Task: estimate the one-shot HSE06 on r2SCAN+rVV10 orbitals and geometries result for an unsupported (101) nanosheet comprising 8 cationic layers of orthorhombic Pca21-ZrO2 (P ∥ c, 4 H2O(ads) per face, 37 Å² cell) (remark: this method missed its lab check; it may have no barrier to the lower form; some molecules are loosely bound and turn easily; sensitive to the arrangement of H; only metastable; the k-mesh can miss a band edge).
Answer: ionisation energy (from the bulk band edge, polarization's positive face) 5.36 eV and ionisation energy (from the bulk band edge, polarization's negative face) 8.27 eV

Task: estimate the one-shot HSE06 on r2SCAN+rVV10 orbitals and geometries result for an unsupported (101) nanosheet comprising 12 cationic layers of orthorhombic Pca21-HfO2 (Ps along c, 1×2 surface mesh, O²⁻ added to and removed from the positive and negative faces respectively, 1 each per 73 Å² cell) (remark: this method missed its lab check; the k-mesh can miss a band edge).
Answer: ionisation energy (from the bulk band edge, polarization's positive face) 8.01 eV and ionisation energy (from the bulk band edge, polarization's negative face) 7.18 eV

Task: estimate the r2SCAN+rVV10 result for a substrate-free Hf0.5Zr0.5O2 film 8 cation layers thick, cut parallel to the (112) plane of the tetragonal P42/nmc crystal (Miller indices referred to a 3.6 × 3.6 × 5.2 Å cell, alternating Hf and Zr planes, 3 NH3 adsorbed per 37 Å² cell on each surface) (remark: not checked against measurements; it may have no barrier to the lower form; some molecules are loosely bound and turn easily; sensitive to the arrangement of H; only metastable; the k-mesh can miss a band edge).
Answer: ionisation energy (mean of both faces) 4.86 eV, electron affinity (mean of both faces) 0.89 eV and calculated band gap (counting any surface states) 3.97 eV